Calculated properties

* MgCdZn2S4 (P3m1), +1.5% biaxial strain in the (0001) plane, other dimensions held: mBJ hole effective mass m_h* harmonically averaged over directions 0.797 m0
* GaAlN₂ (P3m1), -1% biaxial strain in the (0001) plane: DFT (r2SCAN) hole effective mass m_h* harmonically averaged over directions 0.624 m0
* TlAlPAs (R3m): PBEsol+D3 hole effective mass m_h* harmonically averaged over directions 0.076 m0, G_Hill 30.72 GPa, E_Hill 79.58 GPa, elastic constant C11 114.9 GPa, elastic constant C12 45.14 GPa
* LuCuF₂Cl₂ (P4mm): PBE+D3(BJ) (remark: doubtful) hole effective mass m_h* harmonically averaged over directions 0.955 m0
* Na2LiS3 (Amm2): DFT (r2SCAN) hole effective mass m_h* harmonically averaged over directions 0.892 m0
* GeSiO₄ (I4̄m2): DFT (PBE) (remark: doubtful) hole effective mass m_h* harmonically averaged over directions 2.574 m0
* PbSnSSe (Amm2), -3% uniaxial strain along [100], other dimensions held: rev-vdW-DF2 hole effective mass m_h* harmonically averaged over directions 0.126 m0, total energy per atom referenced to zero strain 6.316 meV/atom, uniaxial tensile stress (negative in compression) -2.546 GPa
* SnGeS₃Se (P1), +3% biaxial strain in the (001) plane: rSCAN (remark: doubtful) hole effective mass m_h* harmonically averaged over directions 0.675 m0
* Ba₃Sc₂S₆ (I4/mmm): DFT (PBEsol) hole effective mass m_h* harmonically averaged over directions 0.596 m0
* wurtzite ZnO, +2% uniaxial strain along [1-100], other dimensions held: PBE+U hole effective mass m_h* harmonically averaged over directions 0.598 m0 [experimental value: unstrained ZnO (wurtzite, P63mc): hole mass 0.59 m_e]
* Al₅Sb₄Bi (R3m): DFT (LDA) hole effective mass m_h* harmonically averaged over directions 0.161 m0
* layered LiNbO₂, at 3 GPa: DFT (r2SCAN) hole effective mass m_h* harmonically averaged over directions 0.652 m0
* Sc₂GaAlO₆ (P6̄m2): RPBE hole effective mass m_h* harmonically averaged over directions 1.136 m0
* Pb2HfSnO6 (P4/mmm), on the lattice of Pb2TiSnO6: r2SCAN+rVV10 hole effective mass m_h* harmonically averaged over directions 0.491 m0
* SnMgO₂ (P4mm): r2SCAN+rVV10 (remark: doubtful) hole effective mass m_h* harmonically averaged over directions 1.594 m0
* ZnCdIn4Se8 (C2): DFT (r2SCAN) hole effective mass m_h* harmonically averaged over directions 0.339 m0
* GaY₅N₆ (Amm2): DFT (r2SCAN) hole effective mass m_h* harmonically averaged over directions 0.390 m0
* Cd₃Zn₃SeTe₅ (Cm): revPBE hole effective mass m_h* harmonically averaged over directions 0.181 m0
* Ba₃Ti₂SnO₉ (Cmmm), at 5 GPa: PBEsol+U hole effective mass m_h* harmonically averaged over directions 1.121 m0
* Al₂B₃N₅ (R3m), +3% uniaxial strain along [0001], other dimensions held: DFT (PBE) hole effective mass m_h* harmonically averaged over directions 1.015 m0
* Pb2ZrTiO6 (I4mm): LAK hole effective mass m_h* harmonically averaged over directions 0.588 m0
* Lu2ScAlO6 (P4/mmm): PW91 hole effective mass m_h* harmonically averaged over directions 0.856 m0
* ScInN2 (Pna21): DFT (r2SCAN) (remark: doubtful) hole effective mass m_h* harmonically averaged over directions 2.622 m0
* Mg₂CdZn₃Se₆ (P3m1): mBJ hole effective mass m_h* harmonically averaged over directions 0.628 m0
* MgZnO₂ (P3m1), +2% biaxial strain in the (0001) plane: DFT (PBEsol) hole effective mass m_h* harmonically averaged over directions 0.929 m0, total energy per atom referenced to zero strain 5.367 meV/atom, mean in-plane normal stress in the tension-positive convention 3.482 GPa
* Ga₈Se₇S (P3m1), at 0.5 GPa: PBE+D3(BJ) hole effective mass m_h* harmonically averaged over directions 0.212 m0
* PbSiN₂ (P3m1), +1% biaxial strain in the (0001) plane, other dimensions held: DFT (LDA) hole effective mass m_h* harmonically averaged over directions 0.460 m0
* Sr₂Ca₂As₂O (Cmm2), +2% biaxial strain in the (100) plane, other dimensions held: rev-vdW-DF2 hole effective mass m_h* harmonically averaged over directions 0.330 m0
* hexagonal La₂O₃ (P3̄m1), -3% biaxial strain in the (0001) plane, other dimensions held: PBE+D3(BJ) hole effective mass m_h* harmonically averaged over directions 1.253 m0
* SnSi₄C₅ (R3m): DFT (PBEsol) hole effective mass m_h* harmonically averaged over directions 0.608 m0
* InGa₂AlO₆ (Cm), -1% uniaxial strain along [001]: DFT (PBE) (remark: doubtful) hole effective mass m_h* harmonically averaged over directions 3.024 m0
* Ba₂SrTi₃O₉ (Pm), +2.4% biaxial strain in the (001) plane, other dimensions held: WC (remark: doubtful) hole effective mass m_h* harmonically averaged over directions 1.232 m0